DFT results

compound & symmetry & case & method & remark & result \\
\hline
Co$_{12}$NbTa$_2$W & I4/mmm, tetragonal & (001)-plane biaxial strain: +0.8% & PBEsol & - & density of states within about 0.4 eV of the Fermi energy 0.990 states/eV per atom; strain-induced change in total energy 2.010 meV/atom; mean biaxial stress (tension positive) 3.481 GPa \\
MgN$_2$Sn & P3m1, trigonal & pressure: 20 GPa & PET-OMAD-S (machine-learned potential) & - & wavenumber of the lowest-lying optical phonon at the Brillouin zone centre (negative if imaginary) 116.1 cm⁻¹ \\
MoN$_2$Ti & P$\bar{3}$m1, trigonal & - & PBE & - & V/N 9.9 A^3/atom \\
B2 AlPd & - & +0.8% uniaxial strain parallel to [110] & PET-OMAD-S (machine-learned potential) & without LO-TO splitting & highest phonon wavenumber at q = 0 (without LO–TO splitting) 240 cm⁻¹ \\